First-principles data

## sodium bismuth tin sulfide NaBiSn2S4 [Fmm2]
HSE results
calculated bandgap energy: 0.00 eV

## CaMgGe2S6 [C2/c]
r²SCAN results
number of 4s electrons per germanium atom in filled states: 1.2
centroid of the occupied Ge 4s PDOS (E_VBM = 0): -10.43 eV
number of 4p electrons per germanium atom in filled states: 2.1
number of 3p electrons per sulfur atom in filled states: 4.8
centroid of the occupied S 3p PDOS (E_VBM = 0): -2.44 eV

## AuAlSn intermetallic [P4/nmm]
r²SCAN results
formation energy from the elements: -0.18 eV atom⁻¹

## NpBa2Se2S2 [I4/mmm]
r2SCAN+rVV10 results
cell volume per atom: 31.6 Å3/atom